MnAlGe (manganese aluminum germanide) (space group Amm2) | DFT (r2SCAN) | average Mn Bader charge: -0.47 e | average Al Bader charge: 1.28 e | average Ge Bader charge: -0.80 e
BaSrCa3 (space group Cmcm) | DFT (r2SCAN) | average Ba Bader charge: 0.54 e | average Sr Bader charge: 0.54 e | average Ca Bader charge: -0.36 e
Sc2Rh6P (space group Fm-3m) | DFT (r2SCAN) | average Sc Bader charge: 1.67 e | average Rh Bader charge: -0.59 e | average P Bader charge: 0.21 e
C7H11MnN2O4P (space group P21) | r²SCAN+rVV10 | average N Bader charge: -1.24 e | average H Bader charge: 0.20 e | average Mn Bader charge: 1.55 e | average C Bader charge: 0.14 e | average P Bader charge: 3.68 e | average O Bader charge: -1.48 e
RbCuWS4 (space group P21/m) | r²SCAN+rVV10 | average Rb Bader charge: 0.85 e | average Cu Bader charge: 0.52 e | average W Bader charge: 1.75 e | average S Bader charge: -0.78 e
V4Co5 (space group I4/mmm) | DFT (r2SCAN) | average V Bader charge: 0.75 e | average Co Bader charge: -0.60 e
La2RhIn8 (space group P4/mmm) | DFT (r2SCAN) | average La Bader charge: 1.23 e | average Rh Bader charge: -0.99 e | average In Bader charge: -0.18 e
Tl2Pb3I8 (space group C2/m) | r²SCAN+rVV10 | average Tl Bader charge: 0.63 e | average Pb Bader charge: 1.01 e | average I Bader charge: -0.54 e